Calculated properties

When an O atom (bonded to 2 Ga and 1 Zn; 3.64 Å from the defect) at an O vacancy holding two H (charge +2; as one H on metal and a hydroxyl; the missing O was bonded to 2 Ga and 1 Zn; nearest metals Ga at 1.5 Å, Zn at 2.4 Å, Ga at 2.5 Å, Zn at 3.1 Å and Zn at 3.3 Å) in amorphous Ga-Zn-O with Ga:Zn = 1:1 is calculated with r2SCAN (remark: not checked against measurements; a learned potential made the glass; without the cell's charged background, about 0.2 eV higher per unit of positive charge; with the core hole its sign may differ), the ΔEB(O 1s, initial state) with respect to the pristine-film O average is 0.25 eV and the initial-state O 1s core-level binding energy shift relative to the same atom in the defect-free structure is -0.03 eV.
When Ga on Sn's site next to Ga on Sn's site in rutile SnO2 (P42/mnm) (charge -1, spin 1/2, about Cs symmetry, nucleus: Sn with 6 O at 2.05 to 2.09 Å, 3.76 Å from the atom with the most spin) is calculated with HSE06 (remark: the isotropic part lacks core polarization), the Fermi contact term of the ¹¹⁹Sn hyperfine interaction is 10.1 MHz and the ¹¹⁹Sn dipolar hyperfine coupling T (A∥ = a_iso + 2T) is -0.44 MHz.
When Fe_4 on the (101) face of α-cristobalite SiO2, single silanol number 4.9 OH/nm² (lowest-energy structure lying parallel to the surface) is calculated with r2SCAN+rVV10 (remark: may include a change of the surface itself), the r_min(Fe-Fe) within the cluster is 2.27 Å, the minimum distance to surface O atoms is 2.11 Å, the net Bader charge of the cluster is 0.19 e, the Σm_Hirshfeld over the cluster atoms (spin only) is 13.8 Bohr magnetons and the cluster–support adhesion energy, E_adh (gas-phase cluster fixed in the adsorbed geometry as reference, positive for binding) is 1.32 eV.
We ran binary-encounter-Bethe (BEB) theory on G0W0 levels//ωB97X-D3(BJ) on gaseous TaEt (name: ethyltantalum) (remark: not checked against measurements) and found that its ⟨σ_ion v⟩ for Maxwellian electrons at kT_e = 2 eV is 2.4e-15 m³/s, its ⟨σ_ion v⟩ for Maxwellian electrons at kT_e = 3 eV is 1.1e-14 m³/s, its ⟨σ_ion v⟩ for Maxwellian electrons at kT_e = 5 eV is 4.1e-14 m³/s and its ⟨σ_ion v⟩ for Maxwellian electrons at kT_e = 10 eV is 1.4e-13 m³/s.
When the 16 O atoms (those within 4 Å of the defect) at an O vacancy with one H 2.5 Å away (charge -1; as H on metal; the missing O was bonded to 3 In and 1 Ga; the metals nearest to the vacant site are Ga at 1.6 Å, In at 2.1 Å, In at 2.2 Å, In at 2.4 Å and In at 3.6 Å) in amorphous InGaZnO_x (In/Ga/Zn molar ratio 10/1/1) is calculated with r2SCAN (remark: not checked against measurements; a learned potential made the glass; the structure isn't a minimum in HSE06; metals trap two of the electrons, and in HSE06 such forms are almost never as stable as charge +1; without the cell's charged background, about 0.2 eV higher per unit of positive charge), the average initial-state O 1s core-level binding energy shift relative to the same atoms in the defect-free structure is -0.11 eV.
When planar-constrained hexagonal h-AlN with 16.7% of the cations replaced by Zn and 16.7% by Si (wz (0001) in-plane lattice, ε∥ = 0%, 1 SQS, Al32Zn8Si8N48) is calculated with PBEsol (remark: not checked against measurements), the a is 3.105 Å and the cell length c is 4.572 Å.
When the H-vacancy pair (H(i)–Vac(S)) in molybdenite (MoS2) (P63/mmc) (2H polytype, at the measured lattice, charge -1, C3v symmetry, local vibrational mode: the 2nd highest of 2, 2-fold degenerate) is calculated with r2SCAN, the ν_harm is 542 cm-1 and the harmonic mode frequency computed with fewer finite displacements for comparison across exchange-correlation functionals is 547 cm-1.
We ran r2SCAN on a Zn atom (with a share of the trapped electrons; neighbours O at 2.03, 2.16 and 2.42 Å; nearest metal Zn at 2.44 Å; 2.08 Å from the defect) at an O vacancy holding one H (charge -1; as H on metal; the missing O was bonded to 1 Ga and 3 Zn; nearest metals Ga at 1.8 Å, Zn at 2.1 Å, Zn at 2.2 Å, Zn at 2.8 Å and Zn at 3.2 Å) in amorphous Ga-Zn-O with Ga:Zn = 1:2 (remark: not checked against measurements; a learned potential made the glass; metals trap two of the electrons, and in HSE06 such forms are almost never as stable as charge +1; without the cell's charged background, about 0.2 eV higher per unit of positive charge; with the core hole its sign may differ) and found that its ΔEB(Zn 1s, initial state) with respect to the pristine-film Zn average is 1.16 eV and its initial-state Zn 1s core-level binding energy shift relative to the same atom in the defect-free structure is 0.87 eV.
We ran rev-vdW-DF2 on the band of the O-H stretch of weakly hydrogen-bonded OH bonded to Ga and In (one mode per cell) at the reacting site after the step O-H* + O-SiMe2(NMe2)* → (O)2SiMe2* + HNMe2 (earlier: SiMe2(NMe2)2 binds at O-H and loses NMe2 as HNMe2) on amorphous InGaZnO4 surface model (OH coverage = 6.9 nm⁻²) (1.2 nm² surface cell) (remark: one small patch, and a learned potential made the glass; the product may have lower forms) and found that its avg. bond length (stretching bonds) is 0.979 Å.
We ran PBEsol on HSE06 geometries on the Sc-In pair (Sc(Hf)–In(Hf)) in monoclinic HfO2 (P21/c) (q = -1, S = 1/2, approximately C1 symmetry) (remark: a lower, rearranged state exists) and found that its summed spin population Σρ(Hf) is -0.01 electrons, its summed spin population Σρ(In) is 0.00 electrons, its summed spin population Σρ(O) is 1.02 electrons and its summed spin population Σρ(Sc) is -0.01 electrons.
When As at the Ga site near the interface of pseudomorphic In0.5Ga0.5As on an InP(001) substrate (5.2 Å inside the In0.5Ga0.5As layer from interface no. 1, 4-fold As coordination) is calculated with HSE06 (remark: one site in one model; this method missed its lab check), the defect transition level (+1/0) above EV of InP is 0.94 eV and the distance below the InP CBM of the Fermi level at which charge states +1 and 0 have equal formation energy is 0.38 eV.
When an In atom (bonded to 6 O; 3.87 Å from the defect) at interstitial H (charge -1; as H on metal; nearest metals Ga at 1.6 Å, In at 2.0 Å, Zn at 3.0 Å, Ga at 3.1 Å and In at 3.5 Å) in amorphous In-Ga-Zn oxide (In:Ga:Zn = 2:3:1) is calculated with r2SCAN (remark: such values missed their lab check, which had only other elements; a learned potential made the glass; usually not the lowest form at this charge; includes a lasting rearrangement of the glass; the sign means little, as η is near 1), the nuclear quadrupole interaction constant C_Q(¹¹⁵In) is -129 MHz and the quadrupolar asymmetry parameter ηQ is 0.98.
When an O vacancy near the SiO2/Si0.75Ge0.25(110) interface, with Si0.75Ge0.25 strained to Si (d = 2.4 Å from interface 1 into a-SiO2, local coordination 2 × Si) is calculated with HSE06 (remark: one site in one model; a metastable level; not converged with the cell's size; this method missed its lab check; includes rebonding), the total mass-weighted displacement, +2/+1 is 10.8 amu^½ Å.
We ran PBEsol on HSE06 geometries on the Hf-Al pair (Hf(Zr)–Al(Zr)) in monoclinic ZrO2 (charge 0, spin 1/2, about C1 symmetry, nucleus: Zr with 7 O at 2.03 to 2.33 Å, 2.33 Å from the atom with the most spin) (remark: a lower, rearranged state exists) and found that its ⁹¹Zr quadrupole coupling constant CQ is -28.6 MHz and its ∫(ρ↑ − ρ↓) dV over the atom's Voronoi cell is -0.010 electrons.
We ran G0W0@ωB97X-D3(BJ)//ωB97X-D3(BJ) on gaseous Si(CH2Ph)(OMe)3 (name: (benzyl)trimethoxysilane) and found that its binding energy of occupied level 13, counted from the highest, with levels of like energy grouped is 15.4 eV, its binding energy of occupied level 14, counted from the highest, with levels of like energy grouped is 15.5 eV, its binding energy of occupied level 15, counted from the highest, with levels of like energy grouped is 15.9 eV, its binding energy of occupied level 16, counted from the highest, with levels of like energy grouped is 16.5 eV, its binding energy of occupied level 17, counted from the highest, with levels of like energy grouped is 17.0 eV and its binding energy of occupied level 18, counted from the highest, with levels of like energy grouped is 17.8 eV.
We ran PBEsol + Landauer transport on Sc in bcc Mo (at the Σ3 (110) twist GB) (taking the place of molybdenum atoms, 4.75 solute atoms per square nanometre) (remark: the same calculation in r2SCAN missed its lab check on pure metals' clean boundaries; the solute hardly binds there; the solute's site lies off the boundary plane; the solute changed the boundary's structure; may not be converged) and found that its RA_doped − RA_clean is 0.348 fΩ m², its area-specific resistance is 1.09 fΩ m², its average reflection probability R is 56.6 % and its ballistic Landauer conductance per unit area is 0.5198 ×10¹⁵ S/m².
When a-Ir45Ta30N25 (from a melt-quench simulation) is calculated with PBEsol (remark: a learned potential made the glass), the density is 17.1 g/cm³.
When the reaction Si-O + CH3OH → Si-OCH3 + H-O of one molecule with one Si-O bond in P-doped amorphous SiO2 (PSG) with eight Si atoms for every P atom (simulation cell Si32P4O74) (one representative site, d(Si–O) = 1.61 Å, ∠Si–O–Si = 132°, attacked Si bound to 4 O, leaving O to 2 Si) is calculated with transition-state theory on r2SCAN+rVV10 (remark: not checked against measurements; the glass is a bond-switching model; no tunnelling or back reaction), the pre-exponential factor including the ZPE term at 25 °C (log10 of the value in s⁻¹) is 12.5, the log10 of the rate constant in s⁻¹ from the pre-reaction complex at 400 °C is -5.6, the log10 per-bond rate (s⁻¹, equilibrated with 1 bar of gas, 400 °C) is -9.3, the pre-exponential factor including the ZPE term at 400 °C (log10 of the value in s⁻¹) is 11.8, the log10 of the rate constant in s⁻¹ from the pre-reaction complex at 900 °C is 1.5 and the log10 per-bond rate (s⁻¹, equilibrated with 1 bar of gas, 900 °C) is -3.7.
We ran r2SCAN ΔSCF on a Hf atom (bonded to 5 O at 2.03 to 2.27 Å and 1 N at 2.05 Å; bonded to the added N; 3.0 Å into the monoclinic HfO2(010) from the electrode's outer plane) at N on O's site (1.5 Å into the monoclinic HfO2(010) from the electrode's outer plane) in a stack of MIM structure with a monoclinic HfO2(010) dielectric, TiN(001) electrodes and 7.5 × 10¹⁴ cm⁻² of excess O (remark: atoms' shifts narrowly missed their lab check; one small model of the interface; includes a wider rearrangement of the stack; the shift's zero is unsure by a few tenths of an eV; the frozen core made Hf's shifts 21% too large in test molecules) and found that its binding-energy shift of the Hf 4f photoelectron line from its mean position in defect-free m-HfO2(010) at 3–5.5 Å from the metal is -0.41 eV.
When the etch step (*Ge)GeCl3 → *GeCl + GeCl2(g) (GeCl2 leaving; once the site has reacted with 2 HCl) on H-Ge(100) surface (2×1, 1 H on each dimer atom) (cell area 1.28 nm²) is calculated with RPBE//r2SCAN+rVV10 (remark: not checked against measurements; may include the relief of strain in an etched pit), the E(adsorbed products) − E(reactants), before desorption is -0.02 eV.
We ran RPBE on B impurity at the Sigma 11 (113) symmetric tilt boundary about [1-10] in fcc Au (area per solute atom of 0.71 nm²) (remark: the same calculation in r2SCAN missed its lab check) and found that its minimum segregation energy over all sites, relative to an interstitial site in bulk Au (negative if bound) is -0.29 eV.
When an H atom (neighbours Ga at 1.70 Å (which has 3 O), Ga at 1.79 Å (4 O); nearest O at 2.54 and 2.61 Å) at an O vacancy holding one H (charge +1; as H on metal; the missing O was bonded to 1 In and 3 Ga; nearest metals Ga at 1.9 Å, Ga at 1.9 Å, Ga at 2.4 Å, In at 2.7 Å and Ga at 3.2 Å) in amorphous In-Ga oxide (In:Ga = 1:2) is calculated with HSE06 on r2SCAN geometries (remark: such values missed their lab check, which had only other elements; a learned potential made the glass), the NQCC C_Q for ²H is 0.065 MHz and the quadrupolar asymmetry parameter ηQ is 0.30.
We ran DD-r2SCAN on the vacancy-Ag pair (Vac(S)–Ag(Zn)) in cubic ZnS (charge-state-specific ground-state geometry) (remark: not checked against measurements) and found that its trace of the relaxation volume tensor for q = +1, EF at the VBM is 21.0 Å^3, its trace of the relaxation volume tensor for q = +1, EF at the CBM is 30.9 Å^3, its strain derivative of the defect formation energy, dE_f/dε, for biaxial tension in the (001) plane, q = +1, EF at the VBM is -84 meV/%, its rate of change of the formation energy with uniaxial-stress tensile strain along [110], q = +1, Fermi energy at the valence band edge, lowest value over orientations is -58 meV/% and its maximum strain derivative of the defect formation energy over orientations, uniaxial tension along [110], charge state +1, Fermi level at the VBM is -27 meV/%.
We ran HSE06 on a Si atom (bonded to 2 O at 1.62 to 1.64 Å, 1 F at 1.67 Å and 1 N at 1.73 Å; bonded to the added F; 1.8 Å into the amorphous Si4O5N2 from the interface) at an O vacancy with added F (charge +1; 0.3 Å into the amorphous Si4O5N2 from the interface) in a stack of Si4O5N2 layer on the (001) surface of silicon (remark: one small model of the interface) and found that its ground-state intrinsic atomic orbital charge q_IAO of Si is 1.79 e.
When the gas-phase reaction Ga(C2H5)2Cl + HCl → Ga(C2H5)Cl2 + C2H6 is calculated with CCSD(T)//ωB97X-D3(BJ) (remark: the same calculation in ωB97M-V missed its lab check on activation energies; its basis overbinds saddles with such heavy atoms, so the barrier is probably too low), the ΔH‡ (298 K, singlet path, vs. separated reactants) is 36.8 kJ/mol.
When Sc on the In site in monoclinic ordered In0.125Al0.875N (Cm) (chemically ordered alloy) is calculated with r2SCAN, the number of unpaired electrons in the +1 charge state is 1 and the number of unpaired electrons in the 0 charge state is 0.0.
When the reaction Ge-O + NH3 → Ge-NH2 + H-O of one molecule with one Ge-O bond in a-GeO2 (one chosen typical bond, 1.76 Å, Ge under attack bonded to O at 1.76, 1.76, 1.76, 1.77 Å, leaving O with 2 Ge inclined 126° to the bond) is calculated with r2SCAN on r2SCAN+rVV10 geometries (remark: the same calculation in r2SCAN+rVV10 missed its lab check on reaction energies; a learned potential made the glass; other bonds change too; includes a lasting rearrangement of the glass), the energy of the product minus that of the free molecule plus the empty glass is 0.09 eV.
We ran r2SCAN on a Ga atom (bonded to 4 O; to 5 O without the defect; 2.58 Å from the defect) at interstitial H (charge -1; as H on metal; nearest metals Ga at 1.5 Å, Ga at 2.6 Å, Ga at 2.7 Å, In at 2.8 Å and Ga at 3.1 Å) in amorphous In-Ga-O with In:Ga = 1:5 (remark: such values missed their lab check; a learned potential made the glass; usually not the lowest form at this charge; includes a lasting rearrangement of the glass) and found that its quadrupole interaction constant C_Q of the ⁷¹Ga nucleus is -14.3 MHz and its quadrupolar asymmetry parameter ηQ is 0.77.
We ran r2SCAN+rVV10 on a surface O atom (bonded to H and 2 In; donating an H bond to O; 0.6 Å below the adsorbate-free surface's top heavy atom) beside reacted SiMe3Cl (split into C3H9Si (on O) and Cl (on In)) on hydroxylated bixbyite In2O3(111) surface with 3.4 bridging OH groups per nm² (adsorbate coverage of 0.56 per nm²) (remark: other products may be lower) and found that its O-H bond distance is 1.01 Å, its O-In bond distance is 2.12 Å and its H···O distance as donor D in D–H···O is 1.51 Å.
When the H-Li pair (H(i)–Li(Al)) in 2H-AlN (charge +1, spin 1, about Cs symmetry, nucleus: Al with 4 N at 1.87 to 1.90 Å, 1.9 Å from the atom with the most spin, mean of 4 alike) is calculated with HSE06 (remark: the ground state is unsure; the isotropic part lacks core polarization), the isotropic ²⁷Al HFCC is -13.9 MHz and the ²⁷Al anisotropic hyperfine constant b (A∥ = a + 2b) is 0.54 MHz.
We ran B3LYP-D4/C-PCM on the fifth intermediate in the aqueous cleavage of the Si-N bond of Si(NH2)F2-N(SiH3)2 (a cluster model of silicon nitride) by H2PO4⁻ (3 further explicit waters, etchant at 1 mol/L, associative path; at this point: adduct) and found that its Si–N(leaving group) distance is 1.981 Å.
We ran r2SCAN ΔSCF on r2SCAN+rVV10 geometries on a Mo atom (bonded to 6 F, and to O of the surface) of intact adsorbed MoF6 on hydroxyl-covered wurtzite-type ZnO(0001) bearing 5.6 bridge-bonded OH groups per square nanometer (adsorbate coverage of 0.92 per nm²) (remark: its lab check passed, but had no case like this; the slab has an unscreened polarization field; partly dissociated, with a bond stretched by over 18%; the slab's own field lowers the top's lines by roughly 0.2 eV against the substrate's; its calibration, in a metal, may not carry over; a bond of the surface opens; less sure, as electrons probably drifted into a level that the hole pulls down; functionals disagree widely; less sure for a transition metal in a compound) and found that its Mo 3d5/2 BE (vs. E_vac of the adsorbate-free surface, one-point calibration to experiment) is 236.85 eV.